According to DFT-r2SCAN, wurtzite AlN [P6_3mc, No. 186] has a density of 3.271 g/cm3, a mean nearest-neighbor separation of 1.888 Å, a unit-cell parameter a of 3.107 Å, a c-axis lattice parameter of 4.979 Å and a mean Al-site bond distance (CN = 4) of 1.891 Å. In experiments on it, the density is 3.26 g/cm³ (hexagonal, theoretical) and a = 3.11, c = 4.965 Å (cph).
According to DFT-r2SCAN, HgI3K [Pm-3m, No. 221] has a density of 4.813 g/cm3, a mean nearest-neighbor separation of 3.239 Å, a unit-cell parameter a of 5.982 Å and a mean Hg-site bond distance (CN = 6) of 2.991 Å.